DFT results

Ag2 Au1 Ca3 Pt3 Sr3 (space group C2) by optB88-vdW → cell volume per atom 26 Å³/atom
Ga1 Nb2 Ti1 (space group P4<sub>2</sub>/mmc) by r²SCAN+D3(BJ)-ATM+SOC → cell volume per atom 17 Å³/atom
Cs3 H1 O4 S1 (space group P-43m) by HSE06 → cell volume per atom 24 Å³/atom
Ba1 Ca1 In2 O2 Sr4 (space group I4/mmm) by PBEsol → cell volume per atom 27 Å³/atom
Cu1 Ir1 Zr1 (space group Cmcm) by r²SCAN+D3(BJ)-ATM → cell volume per atom 16 Å³/atom
Sn4Ge3Si3 (space group R3m) by rev-vdW-DF2 → cell volume per atom 28 Å³/atom
Ba1 O8 P2 Si1 (space group C2/m), external pressure of 6 GPa by PBEsol → cell volume per atom 12 Å³/atom
Ru3 Zr5 (space group P4/mmm) by LDA → cell volume per atom 18 Å³/atom